Formula, Symmetry, System, Theory, Remark, Result
amorphous InGaZnO4, -, "O atom (bonded to 3 In and 1 Zn; 3.56 Å from the defect) (the lower in coupling of 2 such) at interstitial H (charge -1; as H on metal; nearest metals In at 1.7 Å, Ga at 1.9 Å, Ga at 2.9 Å, In at 3.4 Å and In at 3.5 Å)", r²SCAN, such values missed their lab check; a learned potential made the glass; usually not the lowest form at this charge, C_Q (e²qQ/h) of ¹⁷O 2.16 MHz; asymmetry parameter η of the electric field gradient tensor 0.23
monoclinic ZrO₂, P2₁/c, "Sb_Zr defect, charge -1, atom: Sb with 7 O at 2.04 to 2.60 Å, part of the defect", r2SCAN ΔSCF, "such values missed their lab check, which had only other elements", Sb 3d XPS chemical shift vs. Sb on the Zr site (q = +1) -1.87 eV; Sb 3d initial-state CLS vs. Sb_Zr (q = +1) -1.98 eV; Sb 3d XPS shift due to final-state effects (referenced to antimony substituting for zirconium in the +1 charge state) 0.11 eV
a bilayer of GaSe-type In2SSe (S-In-In-Se from the bottom) on InSe in AbbA BccB stacking, -, "sites lettered from the bottom, anions in capitals, strained to a common lattice", optB86b-vdW, not checked against measurements, potential step ΔV (upper minus lower vacuum) 167.6 mV; interlayer shear mode of rigid layers 14.2 cm-1; LB mode frequency (rigid-layer approximation) 24.0 cm-1
pristine C54 TiSi₂(001), -, "C atom (bonded to 2 H, O and C) of intact adsorbed EtOH, adsorbate coverage of 0.64 per nm²", RPBE ΔSCF on r2SCAN+rVV10 geometries, "not checked against measurements; the thin slab distorts; the surface is metastable, as it has a lower form", "core-level C 1s binding-energy shift (relative to C bonded to 2 H, O and C in gaseous EtOH, after adding the adsorbate-free surface's work function) -1.23 eV"
Ga in place of one Co atom 0.9 Å below the Co/Si-terminated CoSi(100) surface, -, Ga relaxes off the site, r2SCAN+rVV10 on rescaled rev-vdW-DF2 geometries, the same calculation in rev-vdW-DF2 missed its lab check on pure metals; the slab may have a lower magnetic state; the clean slab may be magnetic, formation energy of substitutional Ga on the Co site relative to GaH₃(g) − 3/2 H₂(g) and ferromagnetic Co(s) -0.95 eV
cubic ScCu₄In, F4̄3m, -, r²SCAN, -, unit-cell edge length a 7.014 angstrom
"unsupported w-ZnO(112̄0) film (P6_3mc, 10 cation layers)", -, "added O coverage of 1 per 29 Å² on each face, bound as peroxide", r2SCAN+rVV10, not checked against measurements, "average Bader charge on the cations of cation plane 1, counting inwards from the surface (mean of the two sides) 1.28 e; average Bader charge on the cations of cation plane 2, counting inwards from the surface (mean of the two sides) 1.27 e; average Bader charge on the cations of cation plane 3, counting inwards from the surface (mean of the two sides) 1.27 e; average Bader charge on the cations of cation plane 4, counting inwards from the surface (mean of the two sides) 1.27 e; average Bader charge on the cations of cation plane 5, counting inwards from the surface (mean of the two sides) 1.27 e"
gas-phase dissociative ionization e⁻ + Mo(C2Me2)(CO)4 → Mo(C2Me2)(CO)3⁺ + CO + 2 e⁻, -, C2Me2: 2-butyne, ωB97M-V//ωB97X-D3(BJ), not checked against measurements; far from the other functionals, thermochemical reaction threshold ΔE(0 K) 8.52 eV
"Zn and Hf co-doped wurtzite GaN (16.7% and 16.7% of cation sites, respectively)", -, "fully relaxed, single Ga₃₂Zn₈Hf₈N₄₈ SQS", HSE06, not checked against measurements, cell parameter a 3.271 angstrom; c-axis length 5.222 angstrom
amorphous In-Ga-Zn oxide (In:Ga:Zn = 4:2:3), -, "In atom (with a share of the trapped electrons; neighbours O at 2.15, 2.16, 2.16, 2.27 and 2.52 Å; nearest metal In at 3.09 Å; 1.73 Å from the defect) at an O vacancy (charge 0; the missing O was bonded to 3 In and 1 Zn; nearest metals In at 1.7 Å, In at 2.1 Å, Zn at 2.4 Å, In at 2.7 Å and Zn at 3.1 Å)", r²SCAN, a learned potential made the glass; it may ionize in a larger cell, sphere-projected s population difference for the same atom (defective minus defect-free) 0.09
amorphous oxide with a metal composition of In:Ga:Zn = 3:1:1, -, "Zn atom (bonded to 4 O; 2.68 Å from the defect) at interstitial H (charge -1; as a hydroxyl; nearest metals In at 2.5 Å, Zn at 2.7 Å, In at 2.7 Å, In at 2.8 Å and In at 3.1 Å)", LAK on r2SCAN geometries, "such values missed their lab check; a learned potential made the glass; it may ionize in a larger cell; metals trap two of the electrons, and in HSE06 such forms are almost never as stable as charge +1; includes a lasting rearrangement of the glass", zinc-67 quadrupolar coupling C_Q 21.0 MHz
"Lu,Ta-codoped polar orthorhombic Hf₀.₅Zr₀.₅O₂ (Pca2₁) with 12.5% Lu and 12.5% Ta on the cation sites", -, "σ = 0, one Hf₁₂Zr₁₂Lu₄Ta₄O₆₄ SQS supercell, coherent polarization reversal with polar/spacer layer exchange", r²SCAN, the same calculation in r2SCAN+rVV10 missed its lab check; another path to the same state is lower; real films switch at far lower fields, "intrinsic Ec from the steepest slope of the path (forward) 11.5 MV/cm; intrinsic coercive field for backward switching, from the steepest slope of the energy path 12.2 MV/cm"
adsorbed Pt monomer at a type-B step (triangular microfacet) on Cu(111), -, -, transition-state theory on RPBE with r2SCAN+rVV10's prefactor, "the same calculation in r2SCAN+rVV10 missed its lab check on barriers; the adatom is metastable, as it's lower once it enters or rearranges the surface", "interlayer mass-transport rate per path, hopping mechanism, downward, at 25 °C 0.036 s⁻¹; interlayer mass-transport rate per path, hopping mechanism, downward, at 100 °C 19 s⁻¹; interlayer mass-transport rate per path, hopping mechanism, downward, at 250 °C 25000 s⁻¹; interlayer mass-transport rate per path, hopping mechanism, downward, at 400 °C 1.3e+06 s⁻¹"
vacuum-separated HfO₂ (001) slab containing 6 cation planes and constructed from the non-centrosymmetric orthorhombic structure (space group Pca2_1), -, "polar axis [001], coverage of 4 H₂O per 26 Å² on each face, with 1 H⁺ per 26 Å² shifted from the positive face to the negative face", r2SCAN+rVV10, the same calculation in HSE06 missed its lab check; some molecules are loosely bound and turn easily; sensitive to the arrangement of H; the k-mesh can miss a band edge, "IP (bulk VBM, P⁺ surface) 6.62 eV; ionization energy from the bulk VBM at the negative polar surface 6.67 eV"
free-standing (011) slab of nonpolar orthorhombic (Pbcn) Hf₀.₅Zr₀.₅O₂ with 12 cation layers, -, "pristine surface, alternating planes of hafnium and zirconium, indexed using lattice parameters 4.9, 5.7 and 5.2 Å", one-shot HSE06 on r2SCAN+rVV10 orbitals and geometries, not checked against measurements, "specific surface energy (mean of both faces) 1.60 J/m2; E − E(bulk monoclinic P21/c) 399.3 meV per cation; bulk energy difference ΔE, parent phase minus monoclinic (P21/c) phase 82.2 meV per cation"
Ga(N₂H₅)(OH)(H₂O)₄³⁺ (aq), -, "octahedral, singlet, ligand bound by 1 amine N, protonated at amine N; ligand, in any protonation state: hydrazine", B3LYP-D4/C-PCM with no outer waters, -, highest normal-mode frequency (harmonic) 3815 cm-1
"thermal ALD of TiAl on Al-terminated γ-TiAl(110) from Ti(N(CH3)2)3Cp, then AlH3(N(CH3)3)", -, "doses: 10 Pa for 2 s then 100 Pa for 10 s, with 5 s purges", a mean-field microkinetic model on r2SCAN+rVV10//rev-vdW-DF2 (worse than guessing on published processes), "this model missed its lab check; the model has no sink for the precursor's carbon, so any that stays limits growth; some by-products' volatility is assumed; saturation is unsure, as dense layers rebuild the surface; the slab's lower magnetic state isn't used; no growth of TiAl, with solid TiN favoured; that may be false, as this functional puts deposition too far uphill", "net GPC (Al, 100 °C) 0.00 atoms/nm²; net GPC (Ti, 100 °C) 0.00 atoms/nm²"
gaseous ZnF2, -, name: zinc difluoride, B2GP-PLYP-D3(BJ)//ωB97X-D3(BJ), not checked against measurements, IP_ad 13.71 eV; vertical EA 0.30 eV; AEA 0.90 eV; VDE of the anion 2.14 eV
a Si dangling bond (backed by two Si and one O) near the interface of Al-doped HfO2/SiO2 on Si(001), -, "0.5 Å into the Si from interface 1, the upper (001) face of Si against SiO2, total charge 0, reaction: Si• + H2 → Si-H + H", RPBE, one path at one site in one model; the end is hardly a minimum; the same calculation in HSE06 missed its lab check, "FS energy referenced to the separated reactants, neutral dangling bond and gas-phase H₂ 1.22 eV"
NiAl, Pm-3m, "free-standing 3 nm thick (100) film, 21 atomic layers, both faces Al-terminated", RPBE on rescaled r2SCAN geometries, -, N(EF) 0.499 states/(eV atom)
bare Ru(0001), -, "O atom (in CO; bonded to C) of reacted RuCpEt(CO)2 (split into C8H10ORu (on Ru) and CO (on Ru)), coverage 0.99 per nm²", r2SCAN ΔSCF on r2SCAN+rVV10 geometries, "its lab check passed, but had no case like this; other products may be lower", "O 1s BE (vs. EF, one-point calibration to experiment) 530.22 eV"
bare W(110), -, "pinacolborane adsorbed, 1.13 nm² cell", optB88-vdW//r2SCAN+rVV10, not checked against measurements, "molecular adsorption energy, E(surface + molecule) − E(surface) − E(molecule) -1.80 eV"
hexagonal Pd₂Si, P6̄2m, "Pd_Si defect, silicon site at Wyckoff position 1b", RPBE + defect scattering theory, "not checked against measurements; the crystal distorts easily, so it may depend on the cell; may not be converged with the cell's size; a host atom left its site as it relaxed; may depend on the cell's size", direction-averaged residual resistivity per atomic percent in the dilute limit 84.3 μΩ cm per at.%
B2 RuGa, -, -, PBEsol, not checked against measurements, "resistivity–mean free path product, constant-λ approximation 5.69 ×10⁻¹⁶ Ω m²"
gas-phase protolysis Cu(acac)2 + HCOOH → Cu(HCOO)(acac) + Hacac, -, "Hacac: acetylacetone (enol), acac: acetylacetonate", ωB97M-V//ωB97X-D3(BJ), -, quantum tunnelling correction factor at 100 °C from the Eckart model for the highest transition state 1; quantum tunnelling correction factor at 200 °C from the Eckart model for the highest transition state 1; quantum tunnelling correction factor at 300 °C from the Eckart model for the highest transition state 1; quantum tunnelling correction factor at 400 °C from the Eckart model for the highest transition state 1
"MFM capacitor at 0 V (ferroelectric: Pca21 HfO₂ (001), both electrodes: Si-terminated NiSi₂ (001))", -, "thickness = 8 cation planes, misfit strain applied to the fluorite-type NiSi₂ electrodes, abrupt interfaces and a single domain assumed, polarization w.r.t. nonpolar cubic fluorite", RPBE on r2SCAN+rVV10 geometries, not checked against measurements; the electrode is strained by up to 6.7%; an electrode reconstructed, out-of-plane electric field Ez inside the film (negative if antiparallel to P) -1.2 MV/cm
gas-phase reaction Ni(CO)2 → Ni(CO) + CO, -, -, ωB97M-V//PBE0-D3(BJ), this method missed its lab check, "bond dissociation enthalpy, ΔH_298 165.7 kJ mol⁻¹; ΔrG (298 K, 1 bar) 126 kJ mol⁻¹; ΔrG (500 K, 1 bar) 99 kJ mol⁻¹; ΔrG (700 K, 1 bar) 72 kJ mol⁻¹"
neutral C atom interacting with a neutral O atom in vacuum, -, "lowest-energy state found, classical scattering from the repulsive branch, as a function of c.m. collision energy", scalar-relativistic LDA, not checked against measurements, MTCS at 100 eV 1.09 Å²; MTCS at 300 eV 0.617 Å²; MTCS at 1000 eV 0.228 Å²; MTCS at 3000 eV 0.0755 Å²
cubic RhSi, P2₁3, Si–vacancy pair on the Rh sublattice, r²SCAN, not checked against measurements, pair binding energy (isolated defects minus complex) for Rh vacancy and Si on Rh's site -0.07 eV
gas-phase dissociative electron attachment e⁻ + SnMe3(CH2Ph) → SnMe3 + CH2Ph⁻, -, -, PBE0-D3(BJ)//ωB97X-D3(BJ), not checked against measurements, thermochemical reaction threshold ΔE(0 K) 1.61 eV
β-Si3N4, P63/m, "Au on Si's site, charge -2, spin 1/2, about C1 symmetry, nucleus: N with 2 Si at 1.65 Å and 1 Au at 2.06 Å, 2.06 Å from the atom with the most spin", HSE06, -, ¹⁴N Fermi contact hyperfine constant 4.96 MHz; ¹⁴N anisotropic hyperfine constant b (A∥ = a + 2b) 3.51 MHz; ¹⁴N quadrupole coupling constant e²qQ/h -1.27 MHz; ηQ 0.50; net unpaired spin inside the atomic Voronoi polyhedron 0.061 electrons; net s-electron spin within the atom's projector augmented-wave sphere 0.002 electrons
aqueous cleavage of the Si-N bond of Si(NH2)2-NH in the ring Si(NH2)2NH(SiH2NH) (a cluster model of silicon nitride) by water, -, "associative route in pure H₂O, 3 explicit waters in addition to the reactants", ωB97M-V/SMD//B3LYP-D4, "this method missed its lab check; in ωB97M-V/SMD it lies below a neighboring minimum, so is no barrier from that side", ΔG(isolated reactants → TS3) at 25 °C with Si-N bond breaking and H transfer in TS3 -18.5 kJ mol⁻¹